Calculated properties

Ru(acac)3* → Ru(acac)2* + acac* on acac-modified Ru(10-15) (acac coverage 1.2 nm⁻²), 1.69 nm² cell, acac: acetylacetonate / harmonic transition-state theory on RPBE//rev-vdW-DF2 (remark: the barrier may be far too high, as the path may not begin at the reactant's lowest pose; may be too fast, as any rise to the separated fragments isn't counted) / log10 of the reactive uptake coefficient at 300 °C, excluding site blocking by the layer: -21.4
β-Ga<sub>2</sub>O<sub>3</sub>, O<sub>i</sub>-Ti<sub>Ga</sub> associate, charge 0, spin 1/2, on the Ga site with 6 O at a mean 2.00 Å, about C1 symmetry, nucleus: Ga with 4 O at 1.83 to 1.90 Å, 2.38 Å from the atom with the most spin / r²SCAN on HSE06 geometries (remark: this charge is never the stable one; the isotropic part lacks core polarization; in a test radical the isotropic part was over 25% off the all-electron value) / Fermi contact term for ⁶⁹Ga: -34.1 MHz / anisotropic part (A∥ − a<sub>iso</sub>)/2 of the ⁶⁹Ga hyperfine interaction: -0.82 MHz
cubic Al<sub>3</sub>Sc in Pm-3m, randomly distributed substitutional Ti on Sc sites, concentration 12% on the scandium sublattice, 2.9 per 100 sites overall / GGA-PBEsol / RMS atomic displacement from lattice sites: 0.03 Å / largest principal strain against the equal-volume perfect lattice in any cell, good to 2 points: 0.1 %
O interstitial in amorphous In-Ga-O (In:Ga = 1:5), at a site where it rests at charge 0 as a peroxide ion, with O bonded to Ga at 1.86 Å, Ga at 2.35 Å, and O bonded to Ga at 2.04 Å, Ga at 2.19 Å, In at 2.32 Å, Fermi level at the conduction band minimum, against ½O2 / DD-PBE0 (remark: a learned potential made the glass; not checked against measurements, and a related check on crystals missed; a single hole may be bound too weakly; one site in one model; includes a lasting rearrangement of the glass) / E<sub>f</sub> (q = -1): -0.58 eV
diamond-cubic Ge in Fd-3m, Au on Ge's site, in its lowest form at each charge / HSE06 (remark: the spin is unsure) / formation energy relative to the unstrained crystal at -1.5% hydrostatic volume strain, charge -1, Fermi energy at the valence band edge: 26 meV / formation energy relative to the unstrained crystal at +1.5% hydrostatic volume strain, charge -1, Fermi energy at the valence band edge: -28 meV / strain-induced change in formation energy of the defect in charge state -1 with the Fermi level at the valence band maximum, most favourable orientation, (001) biaxial strain of -2%: -222 meV / strain-induced change in formation energy of the defect in charge state -1 with the Fermi level at the valence band maximum, most favourable orientation, (001) biaxial strain of +2%: -490 meV / ΔE<sub>form</sub> (-1% strain, uniaxial stress ∥ [110], q = -1, E<sub>F</sub> at VBM, most stable orientation): -108 meV / ΔE<sub>form</sub> (+1% strain, uniaxial stress ∥ [110], q = -1, E<sub>F</sub> at VBM, most stable orientation): -121 meV
antipolar Pbca phase of HfO<sub>2</sub> with Gd substituted on 12.5% of the cation sites and 3.12% of the O sites vacant for charge compensation, Hf<sub>28</sub>Gd<sub>4</sub>O<sub>62</sub> SQS supercell, one configuration, matched to the polar phase's (001) plane at -2% biaxial strain, own lowest-energy orientation / LDA (remark: not checked against measurements) / total energy difference with respect to the Pca2_1 ferroelectric film: -33.2 meV per formula unit
hexagonal ZrB<sub>2</sub> in P6/mmm, vacancy-mediated migration of Re, substituting for Zr, as a complex with a vacant Zr site / optB86b-vdW on r²SCAN geometries (remark: not checked against measurements; may not be converged with the cell's size) / binding energy of the solute–vacancy pair (positive values mean binding): 0.81 eV
a-GeSe<sub>2</sub>, reaction Se-Se + H2 → Se-H + H-Se of one molecule with one Se-Se bond, at one 2.41 Å bond picked for a low transition state, with the attacked Se bonded to 1 Ge and 1 Se, and the leaving Se to 1 Se and 1 Ge at an angle of 96° to the bond / rev-vdW-DF2 on r²SCAN+rVV10 geometries (remark: not checked against measurements; a learned potential made the glass) / reactant complex energy with respect to the isolated molecule and the empty glass: 0.15 eV
Ru/Ag(111) (single adatom, B step, triangular microfacet) / transition-state theory on RPBE with r²SCAN+rVV10's prefactor (remark: the same calculation in r2SCAN+rVV10 missed its lab check on barriers; the adatom is metastable, as it's lower once it enters or rearranges the surface) / hop frequency per pathway for crossing the descending step at 25 °C: 350 s⁻¹ / hop frequency per pathway for crossing the descending step at 100 °C: 32000 s⁻¹ / hop frequency per pathway for crossing the descending step at 250 °C: 5.3e+06 s⁻¹ / hop frequency per pathway for crossing the descending step at 400 °C: 9.1e+07 s⁻¹
free-standing (100) slab of antipolar orthorhombic (Pbca) Hf<sub>0.5</sub>Zr<sub>0.5</sub>O<sub>2</sub> with 6 cation layers, hkl relative to a 10.0 Å × 5.2 Å × 5.1 Å cell, alternating Hf and Zr cation planes, each surface covered with 3 H<sub>2</sub>O per 27 Å² cell / r²SCAN+rVV10 (remark: not checked against measurements) / surface excess stress parallel to the cell edge of length 5.06 Å (positive values indicate tension): -1.50 N/m / τ<sub>⊥</sub> (surface stress normal to the 5.06 Å cell edge, tension positive): -1.30 N/m / absolute value of the shear surface stress τ<sub>xy</sub> with x parallel to the 5.06 Å lattice vector: 0.00 N/m
AlN, N<sub>i</sub>, spin-polarized, total moment 2 μB at charge state +1 and 1 μB at charge state 0 / r²SCAN (remark: such barriers missed their lab check, and real ones can be far lower) / Marcus barrier for electron capture in charge state +1: 0.84 eV / height of the crossing point above the initial-state minimum in the configuration coordinate diagram, hole capture at q = 0: 0.07 eV / Marcus hole-capture barrier, q = 0: 0.05 eV
adsorbate-free monoclinic HfO<sub>2</sub>(-111), one impact of a neutral 50 eV Kr atom, normal incidence, aimed 0.1 Å from the highest Hf atom, on a line passing 1.69 Å from O at the top and 0.10 Å from Hf 0.9 Å below the top, slab at 0 K, depth measured below the host's highest atom, negative above it / r²SCAN molecular dynamics (remark: one trajectory, not a mean) / projectile depth position (t = 40.2 fs): -0.57 Å / projectile depth position (t = 55.8 fs): -1.21 Å / projectile depth position (t = 70.2 fs): -1.86 Å / projectile depth position (t = 83.5 fs): -2.45 Å
amorphous oxide with a metal composition of In:Ga:Zn = 1:2:1, O atom (bonded to 3 Ga; 3.48 Å from the defect) at an O vacancy (charge +2; the missing O was bonded to 1 In, 1 Ga and 1 Zn; nearest metals Ga at 1.9 Å, Zn at 2.1 Å, In at 3.0 Å, In at 3.1 Å and In at 3.4 Å) / r²SCAN (remark: such values missed their lab check; a learned potential made the glass; the structure isn't a minimum in HSE06; includes a lasting rearrangement of the glass) / ¹⁷O C_Q: 4.61 MHz / EFG asymmetry parameter η: 0.25
the reaction Ti(N(CH3)2)3(Cp)* → Ti(N(CH3)2)2(Cp)* + N(CH3)2* on Si/Ti-terminated C54-TiSi2(131) (axes a < b < c) / r²SCAN+rVV10//rev-vdW-DF2 (remark: the same calculation in rev-vdW-DF2 missed its lab check) / apparent activation energy relative to the gas-phase reactant: -1.07 eV
perovskite BaTiO3 with 2 Na for Ba and 2 Nb for Ti in 8 formula units, one quasi-random cell, stress-free, space group Cm, pseudocubic axes a ≤ b ≤ c, single domain at 0 K and fixed strain / LDA (remark: the same calculation in r2SCAN+rVV10 missed its lab check; seems to include a switch that may be irreversible; the cell is polar, so this may be a frozen ferroelectric's response) / large-signal ε<sub>r</sub> (E ∥ b, ±1 MV/cm): 198 / electric-field-induced polarisation at 1 MV/cm along the stiffer of +b and −b: 9.29 μC cm⁻² / energy storage density at 1 MV/cm along b, in the stiffer direction: 4.22 J/cm³ / b-axis polarization induced by a 1 MV/cm field of the softer polarity: 25.52 μC cm⁻² / dielectric energy density at 1 MV/cm applied in the more easily polarised sense of the b axis: 3.83 J/cm³
a single C adatom on V(110) / r²SCAN+rVV10 (remark: this method missed its lab check on barriers; it may sink or react before it hops; the slab's magnetism may be an artefact) / hopping diffusion barrier E<sub>hop</sub> along the lowest-barrier direction: 1.184 eV
amorphous In-Ga-Zn oxide (In:Ga:Zn = 1:3:2), O atom (neighbours Ga at 1.89 Å (which has 5 O), Zn at 1.99 Å (4 O), Zn at 1.99 Å (4 O), Zn at 2.00 Å (4 O)), defect-free, quenched sample 8 / HSE06 ΔSCF on r²SCAN geometries (remark: not checked against measurements; a learned potential made the glass) / ΔBE(O 1s) relative to the O mean in the defect-free film: -0.24 eV
amorphous SiO<sub>2</sub> with a surface fluorine density of 4.1 nm⁻², intact adsorbed Hf(NEtMe)4, coverage = 0.69/nm2 / r²SCAN on r²SCAN+rVV10 geometries (remark: one small patch, and a learned potential made the glass; the surface is metastable, as it has a lower form) / ΔE<sub>vac</sub> (adsorbate-covered minus adsorbate-free surface): -1.01 eV
Ti<sub>3</sub>AlC(001)/m-HfO<sub>2</sub>(001)/Ti<sub>3</sub>AlC(001) stack, Ti atom (bonded to 2 C at 2.02 Å, 1 O at 2.05 Å and 2 Al at 2.83 to 2.91 Å; bonded to the added O; 2.2 Å into the electrode from the electrode's other outer plane) at interstitial O (4.1 Å into the electrode from the electrode's outer plane) in a stack / LAK ΔSCF on r²SCAN geometries (remark: atoms' shifts narrowly missed their lab check; one small model of the interface; the stack's own moments are left out) / Ti 2p BE shift vs. the same atom without the defect: 0.29 eV
a-ZrSiO<sub>4</sub>, reaction Zr-O + NH3 → Zr-NH2 + H-O of one molecule with one Zr-O bond, one bond selected for low E<sub>TS</sub>, r = 1.98 Å, CN(attacked Zr) = 6 O, CN(leaving O) = 2 Zr, θ(Zr–O–Zr) = 103° / transition-state theory on r²SCAN+rVV10 (remark: not checked against measurements; a learned potential made the glass; other bonds change too; may be several orders of magnitude too high; the search is unsure in glasses with a metal; the attacked bond doesn't fully break; no tunnelling or back reaction) / common logarithm of the rate constant in s⁻¹ at T = 25 °C, given a molecule neighboring the bond: -6.7 / log10 per-bond rate (s⁻¹, equilibrated with 1 bar of gas, 25 °C): -6.7
Si on C's site near the interface of nitrided SiO2 on the polar faces of 4H-SiC, 5.8 Å into the 4H-SiC from interface 2, the C face, (000-1), of 4H-SiC against nitrided SiO2, at a site bonded to 4 Si / HSE06 (remark: one site in one model) / net magnetic moment (spin only) in charge state +2: 0.00 Bohr magnetons / shortest bond length of the Si atom, to Si, charge state +2: 2.159 Å / net atomic charge on the Si atom from IAO population analysis, charge state +2: 0.00 e
InGaZnO4 (R3m) with Pb on 11.1% of the Ga sites (1.4×10²¹ cm⁻³), crystal with Ga and Zn in separate layers, periodic array of neutral dopants, at the undoped r2SCAN lattice, no spin-orbit coupling / LAK on r²SCAN geometries (remark: not checked against measurements; its carriers are neither clearly free nor bound) / mean energy of the minority-spin Pb s level in the conduction band (above the valence band edge): 2.14 eV / bottom of the minority-spin Pb s level in the conduction band (above the valence band edge): 1.97 eV / top of the minority-spin Pb s level in the conduction band (above the valence band edge): 2.27 eV / filling of the minority-spin Pb s level in the conduction band: 0.0 % / share on Pb of the minority-spin Pb s level in the conduction band: 31 %
the reaction SiH2Cl2* → SiHCl2* + H* on Si-terminated CoSi2(111) precovered with 5.4 Co per nm², 1.12 nm² cell / r²SCAN+rVV10//rev-vdW-DF2 (remark: not checked against measurements; may include the slab's own magnetism; an adsorbed state may be short-lived; it may split as it lands) / reaction energy E<sub>rxn</sub>, non-interacting separate adsorbates: -0.25 eV
MgZnSe2 in P-4m2, Gd on Zn's site, an ordered alloy / DD-RSH-CAM / closest gadolinium–selenium distance, charge state -1: 2.74 Å / gadolinium displacement from the lattice site in the -1 charge state: 0.27 Å
bare GaN(10-10) surface, ordered monolayer of the phosphonic acid C11H25O4P (R-PO(OH)2 → RPO3H* + H*, R = 11-hydroxyundecyl, H* on a surface anion), Γ = 2.43 molecules nm⁻², 2/cell / rev-vdW-DF2 (remark: this kind of calculation missed its lab check; such changes were mostly too negative; protons moved, so the layer isn't quite the equation's product) / ΔWF upon coating (vacuum-level offset, band bending not included): 1.77 eV
GaAs, Vac<sub>Ga</sub>-Sn<sub>Ga</sub> associate, charge -1, spin 1/2, about C1 symmetry, nucleus: As with 3 Ga at 2.45 to 2.46 Å, with the most spin / r²SCAN on HSE06 geometries (remark: probably depends on the cell's size; sensitive to the k-mesh; rough, as it's sensitive to the k-mesh) / arsenic-75 quadrupolar coupling constant C<sub>Q</sub>: 56.6 MHz
gas-phase metathesis HfF<sub>4</sub> + Al(N(CH<sub>3</sub>)<sub>2</sub>)3 → Hf(N(CH<sub>3</sub>)<sub>2</sub>)F<sub>3</sub> + Al(N(CH<sub>3</sub>)<sub>2</sub>)2F / ωB97X-D3(BJ) / d(Hf-F) for the reacting bond of reactant 1: 1.90 Å / BO_Mayer(Hf–F) of the reacting bond in reactant 1: 0.98 / Hirshfeld atomic charge on hafnium in reactant 1: 1.07 e / length of the aluminum–nitrogen bond that reacts in the second reactant: 1.78 Å / Mayer bond order of the reacting Al-N bond in the second reactant: 1.11 / Hirshfeld charge of the aluminum atom in the second reactant: 0.58 e
cubic Si in Fd-3m, lithium interstitial at the 90° Shockley partial, Burgers vector 1/6⟨112⟩, line along ⟨110⟩, glide plane (111), core structure: glide set, with the double-period reconstruction, one defect per 15.4 Å of line / HSE06 on r²SCAN geometries (remark: not checked against measurements) / thermodynamically stable defect charge state at the core, midgap Fermi level: 1 e / thermodynamically stable defect charge state in bulk, midgap Fermi level: 1 e
bare (0001)-oriented β-Si<sub>3</sub>N<sub>4</sub> surface, C atom (bonded to 2 H, C and Al; one of 2 alike) of intact adsorbed AlEt3, coverage = 0.67/nm2 / r²SCAN+rVV10 (remark: the surface is metastable, as it has a lower form; at best metastable, as a reacted form is lower) / shortest C–H bond: 1.09 Å / longest C–H bond length: 1.10 Å / bond distance R(C–C): 1.53 Å / d_C-Al: 1.95 Å / vertical position with respect to the top non-H surface atom prior to adsorption: 2.3 Å
cubic IrAl in Pm-3m, vacancy-mediated migration of vanadium, substituting for Ir, as a complex with a vacant Ir site / PBEsol on r²SCAN geometries (remark: not checked against measurements; an upper bound; activation energies built on it missed their lab check) / barrier to long-range 3D migration: 4.91 eV / highest saddle-point energy for solute jumps, relative to the most stable solute–vacancy pair: 3.17 eV
gaseous S(OEt)2, name: diethoxosulfur / CCSD(T)//ωB97X-D3(BJ) (remark: not checked against measurements) / first vertical ionization energy: 8.54 eV / adiabatic IP: 7.96 eV / adiabatic electron affinity (AEA): 0.09 eV
zinc-blende GaP in F-43m, Cd on Ga's site next to Mg on Ga's site, charge -1, spin 1/2, about Cs symmetry, nucleus: Cd with 4 P at 2.48 to 2.52 Å, part of the defect, 2.52 Å from the atom with the most spin / r²SCAN on HSE06 geometries / Voronoi atomic spin population ρ: 0.038 electrons